First-principles data

Rh4Pt5Zn (P4/mmm) / DFT (r2SCAN) / volume 14.4 Å3/atom
PtSbAs (P21/c), (1 0 0) facet, 12.5 Å thin film / DFT (r2SCAN) / density of electronic states g(E) within roughly 0.2 eV on either side of the Fermi level 0.264 states/eV per atom
Ni5AlSeS (Cmcm) / revTPSS / density of electronic states g(E) within roughly 0.4 eV on either side of the Fermi level 0.531 states/eV per atom
VIrGa, film with its surfaces parallel to the (10-10) planes, ~12 Å thick, indexed on the ordered crystal's axes / DFT-PBEsol / density of electronic states g(E) within roughly 0.2 eV on either side of the Fermi level 0.856 states/eV per atom